Computed values

We ran r2SCAN on monoclinic Li3 O6 Rh2 Tl1 (C2/m) and found that its mean Bader atomic volume of lithium is 3.2 Å3, its mean Bader atomic volume of thallium is 15.2 Å3, its mean Bader atomic volume of rhodium is 12.0 Å3 and its mean Bader atomic volume of oxygen is 12.5 Å3.
We ran r2SCAN on monoclinic Na1 O7 Ra1 Sc1 Si2 (P2<sub>1</sub>/m) and found that its mean Bader atomic volume of sodium is 9.6 Å3, its mean Bader atomic volume of radium is 25.7 Å3, its mean Bader atomic volume of scandium is 8.3 Å3, its mean Bader atomic volume of silicon is 2.8 Å3 and its mean Bader atomic volume of oxygen is 16.3 Å3.
We ran r2SCAN on tetragonal Mg1 Mo1 Zr1 (P4/nmm) and found that its mean Bader atomic volume of magnesium is 16.9 Å3, its mean Bader atomic volume of zirconium is 23.5 Å3 and its mean Bader atomic volume of molybdenum is 20.4 Å3.
We ran r2SCAN+rVV10 on C30H32N2O8 (P-1) and found that its mean Bader atomic volume of carbon is 9.3 Å3, its mean Bader atomic volume of hydrogen is 6.3 Å3, its mean Bader atomic volume of oxygen is 14.8 Å3 and its mean Bader atomic volume of nitrogen is 13.8 Å3.
When tetragonal Pt2 Sc1 Zn1 (I4/mmm) is calculated with r2SCAN, the mean Bader atomic volume of scandium is 9.3 Å3, the mean Bader atomic volume of platinum is 20.6 Å3 and the mean Bader atomic volume of zinc is 11.9 Å3.
We ran r2SCAN on La7Ru2Sn2 (Imm2) and found that its mean Bader atomic volume of lanthanum is 27.0 Å3, its mean Bader atomic volume of ruthenium is 33.2 Å3 and its mean Bader atomic volume of tin is 42.1 Å3.
When monoclinic Cu<sub>2</sub>SiS<sub>3</sub> is calculated with r2SCAN, the mean Bader atomic volume of copper is 13.4 Å3, the mean Bader atomic volume of silicon is 6.5 Å3 and the mean Bader atomic volume of sulfur is 23.8 Å3.
When triclinic C<sub>20</sub>H<sub>28</sub>N<sub>2</sub>O<sub>4</sub> (P-1) is calculated with r2SCAN+rVV10, the mean Bader atomic volume of carbon is 9.9 Å3, the mean Bader atomic volume of hydrogen is 5.4 Å3, the mean Bader atomic volume of oxygen is 16.6 Å3 and the mean Bader atomic volume of nitrogen is 13.3 Å3.
When orthorhombic K1 P2 S6 Sc1 (Fdd2) is calculated with r2SCAN+rVV10, the mean Bader atomic volume of potassium is 21.3 Å3, the mean Bader atomic volume of scandium is 10.2 Å3, the mean Bader atomic volume of phosphorus is 11.2 Å3 and the mean Bader atomic volume of sulfur is 33.9 Å3.
We ran r2SCAN+rVV10 on K5O2Br (Cmcm) and found that its mean Bader atomic volume of potassium is 23.3 Å3, its mean Bader atomic volume of oxygen is 24.6 Å3 and its mean Bader atomic volume of bromine is 50.0 Å3.
We ran r2SCAN on orthorhombic Ir2 Mg1 Sc2 (Immm) and found that its mean Bader atomic volume of scandium is 11.2 Å3, its mean Bader atomic volume of magnesium is 6.1 Å3 and its mean Bader atomic volume of iridium is 31.4 Å3.
We ran r2SCAN on hexagonal B2 Lu1 Os3 (P6/mmm) and found that its mean Bader atomic volume of lutetium is 13.3 Å3, its mean Bader atomic volume of osmium is 17.0 Å3 and its mean Bader atomic volume of boron is 7.2 Å3.
We ran r2SCAN on LuMo2O7F (P2/c) and found that its mean Bader atomic volume of lutetium is 11.5 Å3, its mean Bader atomic volume of molybdenum is 9.4 Å3, its mean Bader atomic volume of oxygen is 14.9 Å3 and its mean Bader atomic volume of fluorine is 16.8 Å3.
When monoclinic Cr1 F4 Li1 (P2<sub>1</sub>/c) is calculated with r2SCAN+U, the mean Bader atomic volume of lithium is 3.0 Å3, the mean Bader atomic volume of chromium is 7.5 Å3 and the mean Bader atomic volume of fluorine is 13.2 Å3.
We ran r2SCAN+U on orthorhombic Cr1 O5 S1 (Pnma) and found that its mean Bader atomic volume of chromium is 6.9 Å3, its mean Bader atomic volume of sulfur is 3.4 Å3 and its mean Bader atomic volume of oxygen is 13.6 Å3.
When Cu3B7O13I (F-43c) is calculated with r2SCAN+U, the mean Bader atomic volume of copper is 10.0 Å3, the mean Bader atomic volume of boron is 1.1 Å3, the mean Bader atomic volume of oxygen is 11.1 Å3 and the mean Bader atomic volume of iodine is 34.1 Å3.